{"compound": "WAs2", "space_group": "C2/m", "system": "Ga substituting for W, 1 in 12", "method": "r2SCAN", "substitution energy [eV]": 1.43}
{"compound": "Ca2MgAsSb", "space_group": "Cmc2_1", "method": "r2SCAN", "hole mass (harmonic mean over directions) [m_e]": 0.686}